{"compound": "GaAlNP", "space_group": "P3m1", "method": "GGA-PBEsol", "softest optical mode frequency at q = 0 (negative if unstable) [cm-1]": 109.7}
{"compound": "TiNbMo₂", "space_group": "C2/m", "method": "DFT-LDA", "softest optical mode frequency at q = 0 (negative if unstable) [cm-1]": 174.2}
{"compound": "SC16 GaAs", "space_group": "Pa3̄", "method": "GFN1-xTB (tight binding)", "softest optical mode frequency at q = 0 (negative if unstable) [cm-1]": 52.80}
{"compound": "tetragonal LiInO₂", "system": "(001)-plane biaxial strain: +1.2%", "method": "GGA-PBEsol", "softest optical mode frequency at q = 0 (negative if unstable) [cm-1]": 138.8, "average high-frequency dielectric constant": 4.474, "directionally averaged long-wavelength refractive index": 2.115, "birefringence Δn (n_e − n_o)": -0.024}
{"compound": "BiTaC₂", "space_group": "R3m", "method": "MACE-MPA-0+D3(BJ) (machine-learned potential)", "remark": "doubtful: it relaxed to a cell whose proportions differ from the given one's by over 8%", "softest optical mode frequency at q = 0 (negative if unstable) [cm-1]": 45.25}
{"compound": "half-Heusler TiPtGe", "system": "(001)-plane biaxial strain: -0.8%", "method": "GGA-PBEsol", "softest optical mode frequency at q = 0 (negative if unstable) [cm-1]": 198.6}
{"compound": "Ga₃Al₂BN₆", "space_group": "P3m1", "method": "PET-OMAD-S (machine-learned potential)", "softest optical mode frequency at q = 0 (negative if unstable) [cm-1]": 79.69}
{"compound": "quartz (SiO₂)", "space_group": "P3₂21", "method": "PET-OMAD-S (machine-learned potential)", "softest optical mode frequency at q = 0 (negative if unstable) [cm-1]": 123.1}
{"compound": "LuTaO4", "space_group": "P-4m2", "system": "at 10 GPa", "method": "GGA-PBEsol", "softest optical mode frequency at q = 0 (negative if unstable) [cm-1]": -116.8}
{"compound": "ordered Mg₀.₅Cd₀.₅Te", "space_group": "P4̄m2", "method": "PBE+D3(BJ)", "softest optical mode frequency at q = 0 (negative if unstable) [cm-1]": 43.04}
{"compound": "Ba3HfTiO7", "space_group": "I4mm", "method": "MACE-MPA-0 (machine-learned potential)", "softest optical mode frequency at q = 0 (negative if unstable) [cm-1]": -255.5}
{"compound": "Sc3AlN4", "space_group": "P4/mmm", "system": "-2.4% uniaxial strain along [110]", "method": "PET-OMAD-S+D3(BJ) (machine-learned potential)", "softest optical mode frequency at q = 0 (negative if unstable) [cm-1]": 110.8}